At the r2SCAN+D3(BJ)+SOC level, a 2D form of CuAlTe2 (space group Pm) (2-layer) shows a cleavage energy Ecl of 0.3 J/m². According to PBEsol+D3(BJ), a 2D form of Mg2Al2Se3Te2 (space group P-3m1) (2-layer) has a cleavage energy Ecl of 0.5 J/m². At the PET-MAD-S 1.6+D3(BJ) (machine-learned potential) level, a sheet of InS (space group R-3m) (4 layers) shows a cleavage energy Ecl of 0.3 J/m². According to r2SCAN+D3(BJ), a 2D form of TaTe3 (space group P2_1/m) (2-layer) has a cleavage energy Ecl of 0.5 J/m². According to PET-MAD-S 1.6+D3(BJ) (machine-learned potential), a 2D form of ordered MoS1.2Se0.8 (space group Cm) (2-layer) has a cleavage energy Ecl of 0.5 J/m². According to PET-OMat-S+D3(BJ) (machine-learned potential), a 2D form of SbSe2 (space group C2/m) (1 layer thick) has a cleavage energy Ecl of 0.5 J/m². At the rVV10 level, a 2D form of TiMoSe4 (space group C2/m) (1 layer thick) shows a cleavage energy Ecl of 0.5 J/m². At the r2SCAN+D3(BJ) level, a 2D form of ZrV2SnSe8 (space group C2) (1 layer thick) shows a cleavage energy Ecl of 0.4 J/m². At the r2SCAN+D3(BJ) level, a sheet of ZrNb2Te6 (space group C2/m) (1 layer) (remark: doubtful: the reference from which the result counts may be unsound) shows a cleavage energy Ecl of 0.4 J/m². At the rVV10 level, a 2D form of Sn2PtSe6 (space group C2/m) (2-layer) shows a cleavage energy Ecl of 0.4 J/m². According to r2SCAN+D4, a 2D form of As (space group P-3m1) (2-layer) has a cleavage energy Ecl of 0.3 J/m². According to rev-vdW-DF2, a 2D form of 2H-TaS2 (1 layer thick) has a cleavage energy Ecl of 0.4 J/m².